Calculated properties

Formula  Space group  Method  Result
SrV$_2$As$_2$O$_{10}$  Fdd2  PBE+U  unit cell dimension a 12.14 angstrom; b 16.96 angstrom; unit-cell parameter c 7.581 angstrom
TiTaWN$_3$  Pm  MACE-MPA-0 (machine-learned potential)  minimum optical phonon frequency ω$_{min}$ at the Γ point (imaginary modes negative) 103.7 cm⁻¹